DFT results

| formula | symmetry | case | functional | remark | result |
|---|---|---|---|---|---|
| indium gallium zinc oxide (ZnInGaO4) | R3m | Al_Zn center, ordered model, charge +1 | DFT-PBEsol | its small supercell probably lowers the symmetry | separation between the aluminum atom and each of its 3 nearest oxygen atoms 1.83 Å; harmonic aluminum–oxygen stretch constant for the 3 closest oxygen atoms 9.3 eV/Å²; 4th shortest Al–O interatomic distance 1.84 Å; Al–O stretching force constant for the 4th nearest O atom 7.8 eV/Å²; 5th shortest Al–O interatomic distance 2.40 Å; Al–O stretching force constant for the 5th nearest O atom -2.5 eV/Å² |
| rutile GeO2 | P42/mnm | Al on Ge's site, charge -1 | DFT (r2SCAN) | - | separation between the aluminum atom and each of its 4 nearest oxygen atoms 1.89 Å; harmonic aluminum–oxygen stretch constant for the 4 closest oxygen atoms 5.3 eV/Å²; interatomic distance r between Al and its 5th–6th closest O atoms 1.92 Å; bond-stretching force constant k between Al and its 5th through 6th closest O atoms 3.2 eV/Å² |
| m-hafnium oxide | - | Al_Hf center, charge +1 | DFT-PBEsol | - | nearest-neighbor Al–O distance 1.80 Å; 2nd shortest Al-O interatomic distance around Al 1.85 Å; 3rd shortest Al–O interatomic distance 1.89 Å; 4th shortest Al–O interatomic distance 1.91 Å; 5th shortest Al–O interatomic distance 1.98 Å; 6th shortest Al–O interatomic distance 2.45 Å |